Simulation summary

We ran DFT-PBEsol on the (110) surface of NiPtCo (space group I4mm) (3.7 Å thick film) and found that its DOS within ~0.2 eV of E$_{F}$ is 1.461 states/eV per atom, its spin polarization ratio near the Fermi energy is -69.64 % and its highest spin magnetic moment among all atomic sites is 1.980 μB.
When ZrSi2 (space group Cmcm) is calculated with DFT-PBEsol, the DOS within ~0.2 eV of E$_{F}$ is 0.222 states/eV per atom.
We ran optB88-vdW on the (010) surface of ordered Hf$_{0.5}$Ti$_{0.5}$Si (space group Pmc2$_{1}$) (10.3 Å thick film) and found that its DOS within ~0.2 eV of E$_{F}$ is 0.710 states/eV per atom.
We ran PBE+D3(BJ) on VSe$_{2}$ (space group P$\bar{3}$m1) and found that its DOS within ~0.2 eV of E$_{F}$ is 0.649 states/eV per atom, its average Fermi velocity is 3.304 10⁵ m/s, its spin polarization ratio near the Fermi energy is -0.89 % and its highest spin magnetic moment among all atomic sites is 0.475 μB.
When the (0001) surface of hcp Cu (space group P6$_{3}$/mmc) (16.6 Å thick film) is calculated with DFT-PBEsol, the DOS within ~0.2 eV of E$_{F}$ is 0.333 states/eV per atom.
We ran DFT-PBEsol on the (10$\bar{1}$1) surface of GeSb$_{2}$Te$_{4}$ (space group R$\bar{3}$m) (7.3 Å thick film) and found that its DOS within ~0.2 eV of E$_{F}$ is 0.512 states/eV per atom.
When the (11$\bar{2}$0) surface of CoFe (space group P$\bar{6}$m2) (4.8 Å thick film) is calculated with DFT-PBE (remark: doubtful), the DOS within ~0.2 eV of E$_{F}$ is 2.691 states/eV per atom.
When the (010) surface of WCoP (space group Pnma) (7.5 Å thick film) is calculated with DFT-PBE, the DOS within ~0.2 eV of E$_{F}$ is 0.993 states/eV per atom.
When the (110) surface of InYN$_{2}$ (space group P4/mmm) (9.5 Å thick film) is calculated with DFT-PBEsol (remark: doubtful), the DOS within ~0.2 eV of E$_{F}$ is 0.054 states/eV per atom.
We ran DFT (LDA) on a free-standing 2D crystal of Ga$_{2}$PbGeTe$_{2}$ (space group C2/m) (2-layer stack) and found that its DOS within ~0.2 eV of E$_{F}$ is 0.054 states/eV per atom.
When the (110) surface of cubic LaH$_{2}$ (7.9 Å thick film) is calculated with DFT (LDA), the DOS within ~0.2 eV of E$_{F}$ is 0.318 states/eV per atom.
We ran DFT-PBE on a (111) thin film of Ta (thickness ~13 Å, Au replacing the outermost Ta atoms) and found that its DOS within ~0.2 eV of E$_{F}$ is 1.195 states/eV per atom.
We ran DFT-r2SCAN on a free-standing 2D crystal of 3R-NbSe$_{2}$ (4-layer stack) and found that its DOS within ~0.2 eV of E$_{F}$ is 0.843 states/eV per atom.
We ran DFT-PBE on the (11$\bar{2}$0) surface of SnNiAs$_{2}$ (space group R3m) (6.0 Å thick film) and found that its DOS within ~0.2 eV of E$_{F}$ is 0.342 states/eV per atom.
We ran DFT-PBEsol on AlGaNAs (space group R3m) and found that its DOS within ~0.2 eV of E$_{F}$ is 0.158 states/eV per atom and its average Fermi velocity is 4.902 10⁵ m/s.
When the (010) surface of WSiGe (space group Cmmm) (11.9 Å film) is calculated with DFT-r2SCAN, the DOS within ~0.2 eV of E$_{F}$ is 0.354 states/eV per atom.
When the (100) surface of Mo$_{2}$Nb (space group Fmmm) (6.4 Å thick film) is calculated with DFT-r2SCAN (remark: doubtful: the cells may differ in a second way, such as a distortion that only some of them made, so their differences needn't come from the stated change), the DOS within ~0.2 eV of E$_{F}$ is 1.278 states/eV per atom.
We ran DFT-PBE on the (110) surface of Heusler SnMnNi$_{2}$ (space group Fm$\bar{3}$m) (8.6 Å thick film) and found that its DOS within ~0.2 eV of E$_{F}$ is 0.654 states/eV per atom, its spin polarization ratio near the Fermi energy is -29.11 % and its highest spin magnetic moment among all atomic sites is 3.757 μB.
We ran DFT-PBE on the (11$\bar{2}$0) surface of Ta$_{6}$C$_{2}$N (space group P312) (5.4 Å thick film) and found that its DOS within ~0.2 eV of E$_{F}$ is 0.830 states/eV per atom.
We ran DFT-PBEsol on hcp Y (space group P6$_{3}$/mmc) and found that its DOS within ~0.2 eV of E$_{F}$ is 1.943 states/eV per atom and its average Fermi velocity is 2.651 10⁵ m/s.
When the (0001) surface of ordered Hf$_{0.25}$Zr$_{0.75}$ (space group P6$_{3}$/mmc) (10.2 Å thick film) is calculated with PW91, the DOS within ~0.2 eV of E$_{F}$ is 1.459 states/eV per atom.
When the (100) surface of NiLaBP (space group P4/nmm) (10.1 Å thick film) is calculated with DFT-PBE, the DOS within ~0.2 eV of E$_{F}$ is 0.432 states/eV per atom.
When Ag (space group R-3m) is calculated with DFT-PBE, the DOS within ~0.2 eV of E$_{F}$ is 0.272 states/eV per atom and the average Fermi velocity is 13.24 10⁵ m/s.
When W$_{2}$Nb (space group I4/mmm) is calculated with DFT-PBE, the DOS within ~0.2 eV of E$_{F}$ is 0.406 states/eV per atom and the average Fermi velocity is 7.871 10⁵ m/s.
We ran DFT-PBE on Sn$_{2}$GePb (space group P3m1) and found that its DOS within ~0.2 eV of E$_{F}$ is 0.238 states/eV per atom and its average Fermi velocity is 4.001 10⁵ m/s.
We ran DFT-PBE on the (001) surface of γ-FeLiO$_{2}$ (4.2 Å thick film) (remark: not the ground state) and found that its DOS within ~0.2 eV of E$_{F}$ is 0.313 states/eV per atom, its spin polarization ratio near the Fermi energy is -28.49 % and its highest spin magnetic moment among all atomic sites is 3.559 μB.
We ran DFT-PBEsol on WMo2 (space group Cmcm) and found that its DOS within ~0.2 eV of E$_{F}$ is 0.553 states/eV per atom.
We ran DFT (LDA) on the (010) surface of η2-CuAl (8.0 Å thick film) and found that its DOS within ~0.2 eV of E$_{F}$ is 0.330 states/eV per atom.
When a free-standing 2D crystal of CeTe$_{3}$ (space group Cmcm) (1 layer thick) is calculated with PBE+D3(BJ) (remark: doubtful), the DOS within ~0.2 eV of E$_{F}$ is 1.618 states/eV per atom.
When a (10$\bar{1}$0) thin film of Co (thickness ~11 Å, Ru replacing the outermost Co atoms) is calculated with DFT-PBE, the DOS within ~0.2 eV of E$_{F}$ is 1.174 states/eV per atom, the spin polarization ratio near the Fermi energy is -26.95 % and the highest spin magnetic moment among all atomic sites is 1.703 μB.
When the (0001) surface of Co$_{9}$MoTa$_{2}$ (space group R$\bar{3}$m) (18.4 Å thick film) is calculated with DFT-PBEsol, the DOS within ~0.2 eV of E$_{F}$ is 1.197 states/eV per atom.
We ran DFT-PBE on Mo$_{5}$W$_{2}$ (space group C2/m) and found that its DOS within ~0.2 eV of E$_{F}$ is 0.565 states/eV per atom.